DFT results

compound  system  theory  remark  result
clean (111) surface of copper  reaction C4H9S* + H2 → Et2S + H* at a full inhibitor layer of diethyl sulfide (bound by Et2S → C4H9S* + ½ H2; 2.7 per nm²), A = 1.48 nm², P = 10 Pa  transition-state theory on rev-vdW-DF2//r2SCAN+rVV10  r2SCAN+rVV10 missed its lab check on layers' densities and losses; other bonds change too  log10(r_net / s⁻¹) per site at 150 °C, competing reactions neglected -3.9; log10(r_net / s⁻¹) per site at 250 °C, competing reactions neglected -2.6; log10(r_net / s⁻¹) per site at 350 °C, competing reactions neglected -1.7; log10(r_net / s⁻¹) per site at 450 °C, competing reactions neglected -1.0
clean (0001) surface of ruthenium  reaction HfCp2Me2 → C12H15Hf* + H* (by C-H scission; HfCp2Me2 = bis(cyclopentadienyl)dimethylhafnium) at a full inhibitor layer of aniline (bound by aniline → C6H6N* + ½ H2; 1.9 per nm²), less one molecule per cell,, A = 1.57 nm², P = 10 Pa  transition-state theory on optB88-vdW//r2SCAN+rVV10  not checked against measurements; assumes that the H is carried off; with estimated vibrations  log10(r_net / s⁻¹) per site at 150 °C, competing reactions neglected 4.1; log10(r_net / s⁻¹) per site at 250 °C, competing reactions neglected 4.1; log10(r_net / s⁻¹) per site at 350 °C, competing reactions neglected 4.0
clean NiSi(010) (Pnma setting, b the shortest axis)  reaction HfCp(NMe2)3 → C11H22HfN3* + H* (by C-H scission; HfCp(NMe2)3 = (cyclopentadienyl)tris(dimethylamido)hafnium), A = 1.13 nm², P = 10 Pa  transition-state theory on r2SCAN+rVV10  this method missed its lab check on sticking probabilities; assumes that the H is carried off; crowded by its periodic images; the slab has a lower form  log10(r_net / s⁻¹) per site at 150 °C, competing reactions neglected -1.8; log10(r_net / s⁻¹) per site at 250 °C, competing reactions neglected 0.6; log10(r_net / s⁻¹) per site at 350 °C, competing reactions neglected 1.9; log10(r_net / s⁻¹) per site at 450 °C, competing reactions neglected 0.9
methylated amorphous SiO2 (a model of SiOCH), with 2.8 Si-CH3 and 1.4 OH per nm²  reaction C2H3O2* + HCl → AcOH + Cl* at a full inhibitor layer of acetic acid (bound by AcOH + OH* → C2H3O2* + H2O; 0.7 per nm²), 1.45 nm² cell, gas at 10 Pa  transition-state theory on optB88-vdW//r2SCAN+rVV10  r2SCAN+rVV10 missed its lab check on layers' densities and losses; a higher saddle may lie on the way; one patch of a glass that a learned potential made; the saddle covers only part of the step; the slab may have a lower form  log10(r_net / s⁻¹) per site at 150 °C, competing reactions neglected -4.3; log10(r_net / s⁻¹) per site at 250 °C, competing reactions neglected -3.4; log10(r_net / s⁻¹) per site at 350 °C, competing reactions neglected -2.8; log10(r_net / s⁻¹) per site at 450 °C, competing reactions neglected -2.4
amorphous HfO2 surface with an OH density of 6.7 nm⁻²  reaction OH* + OctSH → C8H17S* + H2O (OctSH = 1-octanethiol), A = 2.39 nm², P = 10 Pa  transition-state theory on optB88-vdW//r2SCAN+rVV10  r2SCAN+rVV10 missed its lab check on sticking probabilities; a lower path may exist; one patch of a glass that a learned potential made  log10(r_net / s⁻¹) per site at 150 °C, competing reactions neglected 0.6; log10(r_net / s⁻¹) per site at 250 °C, competing reactions neglected 3.2; log10(r_net / s⁻¹) per site at 350 °C, competing reactions neglected 3.0; log10(r_net / s⁻¹) per site at 450 °C, competing reactions neglected 2.6
clean (110) surface of tungsten  reaction [C2H3O2]* + WF6 → F* + [C2H3O2]WF5* at a full inhibitor layer of acetic acid (bound by AcOH → C2H3O2* + ½ H2; 7.4 per nm²), A = 1.48 nm², P = 10 Pa  transition-state theory on rev-vdW-DF2//r2SCAN+rVV10  not checked against measurements; a higher saddle may lie on the way; its electronic state is in doubt; the adsorbed precursor is ionized, so this holds only at about one per cell; the product can fall back, so it assumes a further step that takes 1 s; with estimated vibrations  log10(r_net / s⁻¹) per site at 250 °C, competing reactions neglected -26.6; log10(r_net / s⁻¹) per site at 400 °C, competing reactions neglected -20.8; log10(r_net / s⁻¹) per site at 550 °C, competing reactions neglected -17.2
bare TiN(100)  reaction AlHMe2 → C2H6Al* + H* (by C-H scission, on the surface's metal atoms; AlHMe2 = hydridodimethylaluminium) at a full inhibitor layer of butanethiol (bound by BuSH → C4H9S* + ½ H2; 5.6 per nm²), less one molecule per cell,, 1.78 nm² cell, gas at 10 Pa  transition-state theory on optB88-vdW//r2SCAN+rVV10  not checked against measurements; assumes that the H is carried off; from a constrained structure, not a true saddle; other bonds change too; the inhibitors move aside, over an unknown barrier; the reference layer relaxed to a lower form; with estimated vibrations  log10(r_net / s⁻¹) per site at 150 °C, competing reactions neglected -4.4; log10(r_net / s⁻¹) per site at 250 °C, competing reactions neglected -4.0; log10(r_net / s⁻¹) per site at 350 °C, competing reactions neglected -3.8
F/NH-terminated amorphous Si3N4 (4.3 F nm⁻², 4.3 NH nm⁻²)  reaction F* + Hf(OtBu)4 → OtBu* + HfF(OtBu)3 (Hf(OtBu)4 = tetrakis(tert-butoxo)hafnium), A = 1.16 nm², P = 10 Pa  transition-state theory on rev-vdW-DF2//r2SCAN+rVV10  this method missed its lab check on sticking probabilities; crowded by its periodic images; its edge-sharing tetrahedra may be unusually reactive; one patch of a glass that a learned potential made; the slab has a lower form; with estimated vibrations  log10(r_net / s⁻¹) per site at 150 °C, competing reactions neglected -8.6; log10(r_net / s⁻¹) per site at 250 °C, competing reactions neglected -8.1; log10(r_net / s⁻¹) per site at 350 °C, competing reactions neglected -7.6; log10(r_net / s⁻¹) per site at 450 °C, competing reactions neglected -7.3
amorphous Al2O3 surface with an OH density of 7.2 nm⁻²  reaction O-H* + MoO2(acac)2 → O-MoO2(acac)* + Hacac (MoO2(acac)2 = bis(acetylacetonato)dioxomolybdenum) at a full inhibitor layer of aniline (bound by aniline + OH* → C6H6N* + H2O; 4.5 per nm²), A = 1.11 nm², P = 10 Pa  transition-state theory on rev-vdW-DF2//r2SCAN+rVV10  not checked against measurements; a surface atom is drawn up, over an unknown barrier; crowded by its periodic images; from a constrained structure, not a true saddle; one patch of a glass that a learned potential made; the final products' energy is unknown; the slab has a lower form; with estimated vibrations  log10(r_net / s⁻¹) per site at 150 °C, competing reactions neglected -61.8; log10(r_net / s⁻¹) per site at 250 °C, competing reactions neglected -50.9; log10(r_net / s⁻¹) per site at 350 °C, competing reactions neglected -43.4
clean (0001) surface of cobalt  reaction [C4H9O3P]H* + MoCl5 → [C4H9O3P]MoCl4* + HCl at a full inhibitor layer of butylphosphonic acid (bound by BuPO3H2 → PC4H10O3* + ½ H2; 5.4 per nm²), A = 1.47 nm², P = 10 Pa  transition-state theory on optB88-vdW//r2SCAN+rVV10  not checked against measurements; from a constrained structure, not a true saddle; the adsorbed precursor is ionized, so this holds only at about one per cell; the final products' energy is unknown; with estimated vibrations  log10(r_net / s⁻¹) per site at 250 °C, competing reactions neglected -43.1; log10(r_net / s⁻¹) per site at 400 °C, competing reactions neglected -33.7; log10(r_net / s⁻¹) per site at 550 °C, competing reactions neglected -27.7
native cobalt oxide, modelled as wurtzite CoO(0001) with 5.7 bridging OH/nm²  reaction Ru(PhEt)(Et-chd) → Ru(PhEt)* + Et-chd (Ru(PhEt)(Et-chd) = (1-ethyl-1,4-cyclohexadiene)(ethylbenzene)ruthenium), A = 1.40 nm², P = 10 Pa  transition-state theory on optB88-vdW//r2SCAN+rVV10  r2SCAN+rVV10 missed its lab check on sticking probabilities; a lower path may exist; crowded by its periodic images; this method nearly closes the oxide's gap  log10(r_net / s⁻¹) per site at 150 °C, competing reactions neglected -0.6; log10(r_net / s⁻¹) per site at 250 °C, competing reactions neglected -0.7; log10(r_net / s⁻¹) per site at 350 °C, competing reactions neglected -0.7; log10(r_net / s⁻¹) per site at 450 °C, competing reactions neglected -0.7
clean (110) surface of molybdenum  reaction Si(OH)(OtBu)3 → Si(OH)(OtBu)2* + OtBu* (Si(OH)(OtBu)3 = tris(tert-butoxy)(hydroxy)silane) at a full inhibitor layer of aniline (bound by aniline → C6H6N* + ½ H2; 2.6 per nm²), less one molecule per cell,, A = 1.54 nm², P = 10 Pa  transition-state theory on r2SCAN+rVV10  not checked against measurements; the product can fall back, so it assumes a further step that takes 1 s; with estimated vibrations  log10(r_net / s⁻¹) per site at 150 °C, competing reactions neglected -17.1; log10(r_net / s⁻¹) per site at 250 °C, competing reactions neglected -15.4; log10(r_net / s⁻¹) per site at 350 °C, competing reactions neglected -15.5